Simulation summary

PBE0-D3(BJ)//ωB97M-V run on gas-phase reaction Si(OtBu)4 + H2S → Si(OtBu)3(SH) + tBuOH (remark: not checked against measurements; the barrier from the reactants' complex may be much higher) finished: ΔH‡ (298 K), one step, relative to separated reactants = 156.4 kJ mol⁻¹
PBE0-D3(BJ)//ωB97X-D3(BJ) run on abstraction SiH4(g) + O(g) → SiH3(g) + OH(g) (remark: the same calculation in ωB97M-V missed its lab check on activation energies; a structure keeps a stray imaginary mode) finished: enthalpy barrier at 298 K with respect to the free reactants on the triplet potential energy surface = -13.8 kJ mol⁻¹
ωB97M-V//PBE0-D3(BJ) run on gas-phase reaction BH2(SMe) → BH + MeSH (remark: not checked against measurements; the saddle lies below the separated products; the program warned about an electronic state) finished: one-step activation enthalpy at 298 K = 414.3 kJ mol⁻¹, ΔG^‡ for one step at 298 K, 1 bar = 413 kJ mol⁻¹, ΔG^‡ for one step at 500 K, 1 bar = 411 kJ mol⁻¹, ΔG^‡ for one step at 700 K, 1 bar = 410 kJ mol⁻¹
PBE0-D3(BJ) run on the gas-phase reaction GeCl3(NHiPr) → GeHCl3 + HN=CMe2 (remark: not checked against measurements) finished: one-step activation enthalpy at 298 K = 253.6 kJ mol⁻¹, molar entropy of activation for one step at 298 K and 1 bar = -8 J/(mol K)
PBE0-D3(BJ)//ωB97X-D3(BJ) run on gas-phase abstraction TiCpCl3 + SiH3 → TiCpCl2 + SiH3Cl (remark: the same calculation in ωB97M-V missed its lab check on activation energies) finished: ΔH‡ (298 K, doublet path, vs. separated reactants) = -10.2 kJ mol⁻¹
r2SCAN-D4//ωB97X-D3(BJ) run on exchange reaction In(CH3)3(g) + SiH(CH3)3(g) → InH(CH3)2(g) + Si(CH3)4(g) (remark: not checked against measurements) finished: enthalpy of activation at 298 K (singlet pathway, from separated reactants) = 119.9 kJ mol⁻¹
PBE0-D3(BJ)//ωB97X-D3(BJ) run on the gas-phase reaction RuO4 + Si(OH)2(OSiH3)2 → RuO3(OSi(OH)(OSiH3)2)(OH), second reactant: a molecular model of a geminal silanol; surface modeled: silica (remark: not checked against measurements) finished: enthalpy of activation at 298 K (singlet pathway, from separated reactants) = 110.7 kJ mol⁻¹
ωB97M(2)//PBE0-D3(BJ) run on gas-phase reaction SiH3(NHEt) → SiH4 + HN=CHMe (remark: not checked against measurements) finished: one-step activation enthalpy at 298 K = 321.6 kJ mol⁻¹
r2SCAN-D4//ωB97M-V run on the gas-phase reaction BH3 → BH + H2 (remark: not checked against measurements; the saddle lies below the separated products) finished: one-step activation enthalpy at 298 K = 356.8 kJ mol⁻¹
r2SCAN-D4//PBE0-D3(BJ) run on the gas-phase reaction As(NiPr2)3 → As(NHiPr)(NiPr2)2 + propene (remark: not checked against measurements) finished: one-step activation enthalpy at 298 K = 247.9 kJ mol⁻¹
ωB97M(2)//PBE0-D3(BJ) run on gas-phase reaction B(NHtBu)3 → B(NH2)(NHtBu)2 + Me2C=CH2 (remark: not checked against measurements) finished: one-step activation enthalpy at 298 K = 283.9 kJ mol⁻¹
r2SCAN-D4//ωB97X-D3(BJ) run on exchange reaction BCl3(g) + SiH4(g) → BHCl2(g) + SiH3Cl(g) (remark: not checked against measurements) finished: enthalpy of activation at 298 K (singlet pathway, from separated reactants) = 92.5 kJ mol⁻¹